Crystal	Symmetry	Case	Method	Remark	Reflectance (589 nm) [%]	Im(ñ) at 589 nm
Mo₃CrAl₂C₂	No. 156	under +6.75% shear between [11̄00] and [112̄0]	DFT (PBEsol)	doubtful: two programs disagree under PBEsol	43.47	2.225